Mg5Rh4Pt (P4/mmm, no. 123) was studied in SOGGA, where its D(E) averaged from about 0.4 eV below to about 0.4 eV above E_F equals 0.643 states/eV per atom.
A neutral Si-on-Ni antisite in TaNiSi (Pnma, no. 62) (periodic cell with 24 atoms) was studied in HISS, where its D(E) averaged from about 0.4 eV below to about 0.4 eV above E_F equals 0.279 states/eV per atom.
Within DFT (PBEsol), a Pb dopant on a Mg site (4-fold site) in beta′-Mg9Si5 (1 out of 18) is found to have a D(E) averaged from about 0.4 eV below to about 0.4 eV above E_F of 0.200 states/eV per atom.
A H dopant on a C site (4-fold site) in Al8C3N4 (R-3m, no. 166) (1 out of 9) was studied in r²SCAN+D3(BJ), where its D(E) averaged from about 0.4 eV below to about 0.4 eV above E_F equals 0.036 states/eV per atom.
A neutral Mo-on-Ta antisite (site 1 of 2) in ZrTa2MoS8 (Pmm2, no. 25) (periodic cell with 24 atoms) was studied in r²SCAN+rVV10 (remark: doubtful: the cells may be in different spin or electronic states, so their differences needn't come from the stated change), where its D(E) averaged from about 0.4 eV below to about 0.4 eV above E_F equals 0.289 states/eV per atom.
A N dopant on a S site in luzonite Cu3AsS4 (1 out of 16) was studied in DFT (PBEsol), where its D(E) averaged from about 0.4 eV below to about 0.4 eV above E_F equals 0.337 states/eV per atom.
Within DFT (PBEsol), a Pt dopant on a Pd site in Pd2P (Fm-3m, no. 225) (1 out of 16) is found to have a D(E) averaged from about 0.4 eV below to about 0.4 eV above E_F of 0.670 states/eV per atom.
Within r²SCAN+SOC, a Mg dopant on an In site (next to 4 In and 8 Zr) in Zr5In3 (Cmmm, no. 65) (8.33% Mg substitution) is found to have a D(E) averaged from about 0.4 eV below to about 0.4 eV above E_F of 0.877 states/eV per atom.